Computed values

* intermediate in the aqueous oxidation of the Si-H bond of Si(SiH3)(OH)2-H (a cluster model of silicon) by peracetic acid, 3 further explicit waters, etchant at 1 mol/L, multistep oxidation; at this point: adduct: ωB97M-V/SMD//B3LYP-D4 Si–H(leaving group) Wiberg bond index 0.85, IAO charge on the central Si atom 1.23 e, IAO charge on the leaving H -0.22 e
* second transition state in the aqueous cleavage of the Si-H bond of Si(SiH3)3-H (a cluster model of silicon) by OH⁻, no further explicit waters, etchant at 1 mol/L, associative path; at this point: Si-H breaks and H transfer: ωB97M-V/SMD//B3LYP-D4 Si–H(leaving group) Wiberg bond index 0.16, IAO charge on the central Si atom 0.49 e, IAO charge on the leaving H -0.63 e